According to PBEsol, Ni$_{7}$PtCuFe$_{3}$ in Pmmm has a volume per atom of 11.2 A^3/atom.
At the PBEsol level, Ca2AlSbO6 in Fm-3m shows a volume per atom of 11.2 A^3/atom.